First-principles data

Crystal, Symmetry, System, Method, Result
(010) Cu2Ni3Sn2 surface, Cm, 5.8 Å slab, PBEsol, density of electronic states g(E) within roughly 0.2 eV on either side of the Fermi level 0.618 states/eV per atom
(11-20) MnCuGa surface, P-6m2, 10.2 Å slab, HSEsol, density of electronic states g(E) within roughly 0.2 eV on either side of the Fermi level 0.268 states/eV per atom; spin polarisation near the Fermi level -24.53 %; maximum local spin moment 4.184 Bohr magnetons
AgCu2, I4/mmm, "(110) surface, 9.6 Å film", PBEsol, density of electronic states g(E) within roughly 0.2 eV on either side of the Fermi level 0.256 states/eV per atom
(110) CoGa2Al6 surface, Immm, 13.5 Å slab, PBEsol, density of electronic states g(E) within roughly 0.2 eV on either side of the Fermi level 0.237 states/eV per atom
(11-20) Ti3TaGa2C2 surface, P3m1, 7.6 Å slab, r²SCAN+SOC, density of electronic states g(E) within roughly 0.2 eV on either side of the Fermi level 0.570 states/eV per atom
(001) CaWF6 surface, Fm-3m, 12.6 Å slab, PBEsol, density of electronic states g(E) within roughly 0.2 eV on either side of the Fermi level 1.815 states/eV per atom
Y2RhSn, P21/m, "(010) surface, 7.7 Å film", PBEsol, density of electronic states g(E) within roughly 0.2 eV on either side of the Fermi level 0.721 states/eV per atom
WSnS2Te2, Cm, "sheet, 2 ML", r2SCAN, density of electronic states g(E) within roughly 0.2 eV on either side of the Fermi level 0.359 states/eV per atom
(010) CrIr2Rh surface, Ama2, 9.3 Å slab, MS-B86bl, density of electronic states g(E) within roughly 0.2 eV on either side of the Fermi level 1.144 states/eV per atom; spin polarisation near the Fermi level 30.48 %; maximum local spin moment 2.696 Bohr magnetons
Y2Ni2Cu3, C2/m, "(100) surface, 13.2 Å film", r²SCAN+rVV10, density of electronic states g(E) within roughly 0.2 eV on either side of the Fermi level 0.507 states/eV per atom
LaIrAs2, -, "(11-20) film, about 10 Å thick (on the ordered crystal's own axes), with Ce for the outermost La", PBEsol+SOC, density of electronic states g(E) within roughly 0.2 eV on either side of the Fermi level 1.213 states/eV per atom; maximum local spin moment 0.714 Bohr magnetons; largest orbital moment magnitude on any atom 0.729 Bohr magnetons
MgScPt, P-62m, "(10-10) surface, 18.4 Å film", PBEsol, density of electronic states g(E) within roughly 0.2 eV on either side of the Fermi level 0.759 states/eV per atom
MgIrCoAl, F-43m, "(110) surface, 4.2 Å film", r2SCAN, density of electronic states g(E) within roughly 0.2 eV on either side of the Fermi level 0.507 states/eV per atom; spin polarisation near the Fermi level -36.88 %; maximum local spin moment 1.861 Bohr magnetons
NbMo3, R-3m, "(0001) surface, 3.7 Å film", optB88-vdW, density of electronic states g(E) within roughly 0.2 eV on either side of the Fermi level 0.958 states/eV per atom
(11-20) Sc2AsSe surface, R-3m, 3.8 Å slab, HSE06, density of electronic states g(E) within roughly 0.2 eV on either side of the Fermi level 0.551 states/eV per atom
(110) Ta3Ni2 surface, I4/mmm, 8.9 Å slab, OFR2, density of electronic states g(E) within roughly 0.2 eV on either side of the Fermi level 1.108 states/eV per atom
(100) Sr2GaSbP surface, P21/m, 20.9 Å slab, HSE06, density of electronic states g(E) within roughly 0.2 eV on either side of the Fermi level 0.349 states/eV per atom
CoPt2Ni, P4/mmm, -, PBEsol, density of electronic states g(E) within roughly 0.2 eV on either side of the Fermi level 1.179 states/eV per atom; ⟨vF⟩ 3.406 10⁵ m/s; spin polarisation near the Fermi level -43.91 %; maximum local spin moment 1.874 Bohr magnetons
MgRh2Si, Cmcm, "(001) surface, 17.5 Å film", PBEsol, density of electronic states g(E) within roughly 0.2 eV on either side of the Fermi level 0.475 states/eV per atom
(101) Pd2Cu surface, I4/mmm, 13.2 Å slab, MGGAC, density of electronic states g(E) within roughly 0.2 eV on either side of the Fermi level 1.076 states/eV per atom
(11-20) Ta2WN3 surface, P-6m2, 4.4 Å slab, r2SCAN, density of electronic states g(E) within roughly 0.2 eV on either side of the Fermi level 0.805 states/eV per atom
(010) Sc2PdCuAl4 surface, Amm2, 10.3 Å slab, rev-vdW-DF2, density of electronic states g(E) within roughly 0.2 eV on either side of the Fermi level 0.521 states/eV per atom
(001) SrNiGe2 surface, Cmcm, 6.3 Å slab, PBEsol, density of electronic states g(E) within roughly 0.2 eV on either side of the Fermi level 0.690 states/eV per atom
(100) CaPd2InGa surface, P4/nmm, 6.5 Å slab, PBEsol, density of electronic states g(E) within roughly 0.2 eV on either side of the Fermi level 0.421 states/eV per atom